Computed values

low-density non-crystalline InGaZnO4 (mass density 5.24 g/cm³), In atom (neighbours O at 2.08, 2.12, 2.16, 2.16 and 2.22 Å; nearest metal Ga at 2.89 Å; 4.59 Å from the defect) at an O vacancy (charge +1; the missing O was bonded to 1 In and 2 Zn; nearest metals Zn at 2.0 Å, In at 2.2 Å, Zn at 2.9 Å, Ga at 3.1 Å and Ga at 3.3 Å) by r2SCAN meta-GGA (remark: a learned potential made the glass; it may ionize in a larger cell; this form is never the stable one in HSE06) → spin-up minus spin-down s-electron count in the atomic PAW sphere 0.017 electrons, n_p↑ − n_p↓ within the atomic PAW sphere 0.004 electrons, d contribution to the atomic spin moment inside the PAW sphere 0.000 electrons